Within r2SCAN+rVV10, ethanol adsorbed on the bare TiC(100) surface (adsorbed as the whole molecule, 0.82 per square nanometre) (remark: this method missed its lab check) is found to have an adsorbate binding energy E_b (more negative = stronger binding) of -0.87 eV.
the dissociation of adsorbed CH3CH(CH3)NH into adsorbed CH3CH(CH3)N and H on the Co/Si-terminated CoSi2(110) surface was studied in harmonic transition-state theory on optB88-vdW//rev-vdW-DF2 (remark: the same calculation in rev-vdW-DF2 missed its lab check on barriers), where its log10 of the forward rate constant in s⁻¹ at 200 °C equals 2.9, its log10 of the forward rate constant in s⁻¹ at 300 °C equals 4.7, its log10 of the forward rate constant in s⁻¹ at 400 °C equals 6.0 and its log10 of the reverse rate constant in s⁻¹ at 300 °C, per site at unit coverages equals 4.1.